DFT results

restructured, hydroxylated h-La2O3(0001) surface bearing OH, after uptake of 5.0 HCl molecules per nm², 1.20 nm² cell / r2SCAN+rVV10 (remark: a rebuilt layer, which a real surface needn't reach; from a provisional projection) / mean Cl-La ICOHP (added Cl bonded to 2 La): -2.83 eV / mean Cl-La bond order ICOBI (added Cl bonded to 2 La): 0.45